Computed values

When C3H7NS in P2_12_12_1 is calculated with r²SCAN+rVV10, the energy offset between the first and second valence bands is 0.00 eV.

We ran r²SCAN+rVV10 on Cl5 Li2 Y1 in Cmcm and found that its energy offset between the first and second valence bands is 0.23 eV.

We ran DFT-r2SCAN on lanthanum zirconate (La2Zr2O7) in C2/m and found that its energy offset between the first and second valence bands is 0.07 eV.

When Ba2 Cu2 S5 Th1 in C2/m is calculated with DFT-r2SCAN, the energy offset between the first and second valence bands is 0.01 eV.

We ran DFT-r2SCAN on B2 O6 Pd1 Sn1 in P-1 and found that its energy offset between the first and second valence bands is 0.53 eV.

When C2H8N4O4S2 in P-1 is calculated with r²SCAN+rVV10, the energy offset between the first and second valence bands is 0.24 eV.

We ran r²SCAN+rVV10 on Cl4 Pd1 Rb1 Tl1 in Pmmm and found that its energy offset between the first and second valence bands is 0.15 eV.

When ordered Cs1.5Rb0.5NaAs in P3m1 is calculated with r²SCAN+rVV10, the energy offset between the first and second valence bands is 0.00 eV.